Computed values

We ran optB88-vdW on Si substituting for P (site 1 of 2) in Pb2Ti2P3F3 (space group P2/m) (1 in 9) (remark: doubtful) and found that its DOS within ~0.4 eV of E<sub>F</sub> is 0.456 states/eV per atom.

We ran DFT-r2SCAN on the (100) surface plane of InAl<sub>2</sub>Sb<sub>3</sub> (space group Imm2) (4.4-Å-thick slab) and found that its surface energy is 0.5 J/m².

When ScTaSe2Te2 (space group P3m1) is calculated with PBE+rVV10L, the DOS within ~0.4 eV of E<sub>F</sub> is 0.542 states/eV per atom.

When Hg<sub>2</sub>PBr (space group R3m) is calculated with DFT (LDA), the volume per atom is 28 Å^3/atom.

We ran DFT-HSE06 on neutral V<sub>O</sub> (site 4 of 4) in GeHf<sub>3</sub>O<sub>8</sub> (space group C2) (24-atom supercell) and found that its calculated maximum gap around the Fermi energy is 4.865 eV and its calculated gap between the highest occupied and lowest unoccupied levels is 4.865 eV.

When the (110) surface of Mg2AuCd (space group Fm-3m) (9.4 Å film) is calculated with DFT-PBEsol, the work function Φ is 4.1 eV.

When Pb<sub>4</sub>Hf<sub>2</sub>ZrNbO<sub>12</sub> (space group I4/mmm) is calculated with DFT-PBE (remark: doubtful: the cell and its end members may not have kept one structure), the mixing enthalpy with respect to P4/mmm Pb<sub>2</sub>HfNbO<sub>6</sub> and P4/mmm Pb<sub>2</sub>HfZrO<sub>6</sub> is -0.068 meV atom⁻¹.

When Sn<sub>Si</sub> (next to 4 Pt, 3 Ti and 2 Zr) in ZrTiPt<sub>2</sub>Si<sub>2</sub> (space group Pmn2<sub>1</sub>) (1 of 8 replaced) is calculated with DFT-r2SCAN, the lattice parameter a is 3.907 Å, the unit cell dimension b is 6.553 Å, the lattice constant c is 7.521 Å, the average distance from the dopant site to its 9 nearest neighbors is 2.758 Å and the change in average atomic volume is 2.874 %.

We ran PBE0 on TiGeO4 (space group Cmmm) and found that its calculated maximum gap around the Fermi energy is 3.670 eV and its calculated gap between the highest occupied and lowest unoccupied levels is 3.670 eV.

When Br<sub>Cl</sub> in Sr<sub>2</sub>CrO<sub>4</sub>Cl (space group Pbcm) (1 of 4 replaced) is calculated with PW91, the net spin magnetisation per cell is 4 μ_B and the largest atomic spin magnetic moment is 0.882 μ_B.

We ran DFT-PBEsol on the (100) surface plane of t-hafnium dioxide (5.3-Å-thick slab) and found that its surface energy is 1.9 J/m².

When Ge<sub>5</sub>S<sub>2</sub>Te<sub>3</sub> (space group Cm) is calculated with DFT-PBEsol, the volume per atom is 23 Å^3/atom.

We ran revPBE+D3(BJ) on a (111) film of strontium difluoride (SrF<sub>2</sub>) (roughly 10 angstroms thick) and found that its electron affinity is 1.0 eV.

When Hf<sub>3</sub>Zr<sub>4</sub>TaS<sub>16</sub> (space group P3m1) is calculated with PBE+D3(BJ), the DOS within ~0.4 eV of E<sub>F</sub> is 0.132 states/eV per atom and the mixing enthalpy with respect to P-3m1 HfZrS<sub>4</sub> and P-3m1 ZrTaS<sub>4</sub> is 5.880 meV atom⁻¹.

We ran DFT (LDA) on Ge<sub>4</sub>S<sub>2</sub>TeSe (space group Cm) and found that its directionally averaged hole effective mass (harmonic mean) is 1.188 m_e.

When BaSr<sub>2</sub>Sn<sub>3</sub>O<sub>9</sub> (space group P-3m1) is calculated with MACE-MPA-0 (machine-learned potential), the modulus of rigidity (Hill average) is 80.00 GPa, the E<sub>VRH</sub> is 200.8 GPa and the largest normal-mode wavenumber at the simulation cell's Brillouin-zone center is 735.1 cm⁻¹.